Computed values

Pd3AgTe (P21/m)
functional: DFT (r2SCAN)
minimum interatomic distance: 2.697 Å

FeIr2Pd (R-3m), (11-20) surface, 8.1 Å film
functional: DFT-PBEsol
work function Φ: 4.80 eV

In1 La1 Sc1 (P4/nmm, #129), (100) facet, 9.4 Å film
functional: hybrid DFT (HSE06)
work function Φ: 2.94 eV

ordered YSc₁.₅In₁.₅N₄ (Cmm2, #35), substitutional C impurity at the N site (C_N) (next to 1 In, 3 Sc and 2 Y), 1 in 16
functional: DFT-PBEsol
calculated maximum bandgap in the neighbourhood of the Fermi energy: 0.743 eV
calculated electronic gap between occupied and empty levels: 0.000 eV

O6 Pb1 Ru2 Zr1 (R3, #146)
functional: DFT (r2SCAN)
electronic DOS in a window of about ±0.4 eV centered on the Fermi energy: 0.421 states/eV per atom
spin polarization near EF: -78.81 %
maximum local spin moment: 0.671 Bohr magnetons

Al8 N7 P1 (Cm, #8), neutral Al vacancy (V_Al) (site 2 of 8), 32-atom cell
functional: DD-r2SCANH
calculated electronic gap between occupied and empty levels: 0.000 eV

Ag5 Pt1 (P4/mmm, #123), neutral Pt vacancy (V_Pt), 24-atom cell, Pt-rich
functional: SevenNet-0 (machine-learned potential)
defect formation energy: 0.88 eV

ordered ZrSe₀.₇₅S₀.₂₅ (I4mm, #107)
functional: SOGGA
remark: doubtful
ΔE_mix vs. P4/nmm ZrS and P4/nmm ZrSe: 17.08 meV/atom

Ba3 O2 S3 Si1 (Cmm2, #35)
functional: PBEsol+D4
Γ-point frequency of the computational cell's topmost phonon branch: 893.3 cm⁻¹

ordered Nb₂CSi₀.₅Ge₀.₅ (P-6m2, #187), (11-20) facet, 8.0 Å film
functional: hybrid DFT (HSE06)
work function Φ: 3.96 eV

NaBaSrO6At (F-43m)
functional: DFT (r2SCAN)
average volume per atom: 14.8 Å3/atom

ordered LiTa₂.₅Nb₀.₅O₈ (Pc, #7)
functional: r2SCAN+rVV10
ΔE_mix vs. P21/c LiNb₃O₈ and P21/c LiTa₃O₈: -1.022 meV/atom

ordered Mg₀.₅Cd₀.₅S (P-4m2, #115), (100) facet, 10.2 Å film
functional: HISS
calculated band gap: 3.63 eV

MgPb3SnS5 (R3m), (11-20) surface, 8.1 Å film
functional: hybrid DFT (HSE06)
remark: doubtful: the cells may differ in a second way, such as a distortion that only some of them made, so their differences needn't come from the stated change
EA: 2.89 eV

Ba2 In1 O1 Sr1 (P4/mmm, #123), neutral In vacancy (V_In), 40-atom cell, from the pure elements
functional: DFT-PBEsol
remark: doubtful
defect formation energy: 1.66 eV

Fe1 Ni1 Sn2 V2 (I-42d, #122)
functional: DFT (LDA)
calculated maximum bandgap in the neighbourhood of the Fermi energy: 0.395 eV
calculated electronic gap between occupied and empty levels: 0.395 eV

As2 In6 P1 Sb3 (P1, #1), substitutional Sn impurity at the In site (Sn_In) (site 5 of 6), 1 in 12
functional: hybrid DFT (HSE06)
calculated electronic gap between occupied and empty levels: 0.000 eV

Ga3 Y1 (Pm-3m, #221), (111) facet, 12.2 Å film
functional: DFT (r2SCAN)
surface energy: 0.93 J/m2

HfZr7Fe2Ni2As4 (Cm)
functional: r2SCAN+rVV10
formation energy from the elements: -0.80 eV atom⁻¹

Co8 Ti1 (I4/mmm, #139), neutral Co vacancy (V_Co) (next to 11 Co and 1 Ti), 27-atom cell, Ti-rich
functional: SOGGA
remark: doubtful: it includes the strain energy of another functional's geometry
defect formation energy: 2.30 eV

ordered In₀.₂₅Ga₀.₇₅P₀.₂₅As₀.₇₅ (P1, #1)
functional: revPBE0
calculated maximum bandgap in the neighbourhood of the Fermi energy: 1.792 eV
calculated electronic gap between occupied and empty levels: 1.792 eV

molybdenum(VI) tetrachloride oxide (MoOCl₄) (I4, #79)
functional: rev-vdW-DF2
unit-cell edge length a: 8.312 Å
lattice parameter c: 3.974 Å
mass density: 3.069 g cm⁻³
mean NN distance: 2.106 Å
average nearest-neighbor distance for chlorine atoms: 2.302 Å

ordered Zr₀.₅Ti₀.₅Te₂ (P2/m, #10)
functional: optPBE-vdW
electronic DOS in a window of about ±0.4 eV centered on the Fermi energy: 0.482 states/eV per atom

ordered In₀.₅Ga₀.₂₅Al₀.₂₅Sb (Pm, #6), neutral Sb vacancy (V_Sb) (site 5 of 8), 32-atom cell
functional: BEEF-vdW
calculated electronic gap between occupied and empty levels: 0.000 eV